Calculated properties

the reaction NH2* → NH* + H* on Ru(10-11) by RPBE//rev-vdW-DF2 (remark: not checked against measurements) → reaction energy E_rxn, non-interacting separate adsorbates -0.46 eV